Compound, Symmetry, Method, Remark, top zone-centre optical mode [1/cm]
CuGaSTe, R3m, PET-MAD-S 1.6 (machine-learned potential), without LO-TO splitting, 380
MgH2TeO5, C2/c, PBEsol, without LO-TO splitting, 3094